Calculated properties

crystal; functional; remark; distance to the nearest P atom (at its lowest site) [Å]; height above the clean surface's outermost atom (at its lowest site) [Å]; Bader charge (at its lowest site) [e]; magnitude of its Hirshfeld spin moment (at its lowest site) [μB]
individual N atom on an uncovered InP(110) substrate; r²SCAN+rVV10; the adatom is metastable, as it's lower once it enters or rearranges the surface; 1.61; 0.55; -1.57; 0.43